Computed values

Calculations on HgSnS3 [Cc] with r²SCAN yield a cell volume per atom of 27.8 Å³/atom.